DFT results

r2SCAN gives NiAs-type SnIr (100) (space group P63/mmc, #194) (10.0 Å slab) a density of states within about 0.2 eV of the Fermi energy of 0.545 states/eV per atom.